Crystal  System  Functional  Remark  Result
hydroxylated monoclinic HfO2(-111), with 2.3 terminal OH and 2.3 bridging OH per nm²  band of the O-H stretch of hydrogen-bonded OH bonded to two Hf (the highest in wavenumber of 3 such; one mode per cell) at the reacting site after the step O-H* + TiCl4 → O-TiCl3* + HCl, 1.3 nm² cell  PBEsol  the product may have lower forms  average length of the stretching bonds 0.991 Å
gas-phase formation of Ta(PH2)Cl4 and HCl from TaCl5 and PH3 by protonolysis  -  transition-state theory with Eckart tunneling on PW6B95-D3(BJ)//ωB97X-D3(BJ)  the same calculation in ωB97M-V missed its lab check on rates  base-10 logarithm of the limiting high-pressure rate constant k∞ in cm³ molecule⁻¹ s⁻¹ at 100 °C -26.2; base-10 logarithm of the limiting high-pressure rate constant k∞ in cm³ molecule⁻¹ s⁻¹ at 200 °C -23.5; base-10 logarithm of the limiting high-pressure rate constant k∞ in cm³ molecule⁻¹ s⁻¹ at 300 °C -21.6; base-10 logarithm of the limiting high-pressure rate constant k∞ in cm³ molecule⁻¹ s⁻¹ at 400 °C -20.3